Computed values

fluorine at a Σ5 coincidence-site-lattice symmetric tilt boundary in fcc Al, (310) plane and [001] tilt axis, dopant on Al site, 3.96 dopant atoms/nm² by r2SCAN (remark: the solute changed the boundary's structure) -> minimum F-Al distance 1.83 Å, grain boundary expansion relative to the clean boundary, measured along the boundary normal 0.03 Å